Calculated properties

formula	symmetry	case	method	remark	result
ordered In0.25Ga0.75Se	#8	+1.6% biaxial strain in the (100) plane	r²SCAN+D3(BJ)	-	longest distance from Ga to its first shell of neighbours 2.583 Å; strain normal to the (100) plane -0.996 %
Mg3Ge	#176	-	DFT (PBE)	doubtful: it includes the strain energy of another functional's geometry	formation energy -0.07 eV per atom
Cr2WVN4	P3m1	-	DFT (PBEsol)	-	density 9.520 g/cm³; mean distance to the nearest neighbour 2.048 Å; lattice constant a 2.747 Å; lattice constant c 21.07 Å; mean distance from the V site to its 6 nearest neighbours 2.065 Å
BTiN2Cl	#119	-	DFT (PBEsol)	without LO-TO splitting	highest zone-center phonon 1549 cm⁻¹
Pt3PdSi4	#6	-	DFT (r2SCAN)	doubtful: it includes the strain energy of another functional's geometry	formation energy -0.62 eV per atom
ordered In0.5Ga0.5N	#8	-1.5% uniaxial strain along [001]	DFT (PBEsol)	-	hole mass (harmonic mean over directions) 0.183 m_e; energy relative to the unstrained cell 1.961 meV/atom; uniaxial stress, positive in tension -3.038 GPa
CsKSe	#216	-	DFT (LDA)	-	shear modulus (Hill average) 5.18 GPa; Young's modulus (Hill average) 14.16 GPa; elastic constant C11 27.97 GPa; elastic constant C12 12.64 GPa; elastic constant C44 3.97 GPa
VW2N3	#155	R32 order with 58% unlike pairs	RPBE	doubtful: it includes the strain energy of another functional's geometry	energy relative to the R32 order with 67% unlike pairs 7.922 meV/atom